[transition-state theory on HSE06-D3(BJ)//r2SCAN+rVV10 (no better than guessing on published processes)] Cu with native oxide, represented by Cu2O(100) bearing 5.6 bridging OH/nm², compared to a-SiO2 bearing 4.1 OH/nm², initial uptake of tricarbonyl(trimethylenemethane)ruthenium after the inhibitor acetylacetone (enol) (100 Pa; a full layer wherever it stays), precursor at 10 Pa (remark: r2SCAN+rVV10 missed its lab check on sticking probabilities; first steps on ideal surfaces, not a film's selectivity; one patch of a glass that a learned potential made; the limits are for a further step that takes 1 s or no time; the reference surface relaxed to a lower form; the slab has a lower form; this approach missed its lab check on selectivity; uptake on oxidised Cu is rough): lower limit of the base-10 logarithm of the rate of uptake on oxidised Cu relative to that on SiO2 at 250 °C = -16.7, lower limit of the base-10 logarithm of the rate of uptake on oxidised Cu relative to that on SiO2 at 350 °C = -13.9, upper limit of log10 of the uptake rate on oxidized Cu over that on SiO2 at 250 °C = -14.4, upper limit of log10 of the uptake rate on oxidized Cu over that on SiO2 at 350 °C = -10.0